Computed values

| compound | case | theory | remark | result |
|---|---|---|---|---|
| clean (100)-oriented TiN surface | N atom (bonded to 3 C, and to Ti of the surface) of intact adsorbed NEt3, coverage 0.86 per nm² | r2SCAN ΔSCF on r2SCAN+rVV10 geometries | its lab check passed, but had no case like this | initial-state part of BE(N 1s) − BE(substrate N 1s) 2.00 eV |
| NH2/NH-terminated β-Si3N4(0001) with 6.0 NH2 nm⁻² and 6.0 NH nm⁻² | N atom (in F4H3MoN2; bonded to H, N and Mo) of the adsorbed product of the step N-MoF5* + N2H4 → N-MoF4(NHNH2)* + HF (earlier: MoF6 binds at N-H and loses F as HF), coverage 0.67 per nm² | r2SCAN ΔSCF on r2SCAN+rVV10 geometries | its lab check passed, but had no case like this; the product may have lower forms | initial-state part of BE(N 1s) − BE(substrate N 1s) 2.62 eV |
| H_fcc/Ru(0001) at θ_H = 1 | N atom (bonded to 3 C; one of 2 alike) of intact adsorbed 1,3-dimethylimidazol-2-ylidene, coverage 0.99 per nm² | r2SCAN ΔSCF on r2SCAN+rVV10 geometries | not checked against measurements; at best metastable, as a reacted form is lower | initial-state part of the N 1s shift (relative to N bonded to 3 C in gaseous IMe, after adding the adsorbate-free surface's work function) 2.13 eV |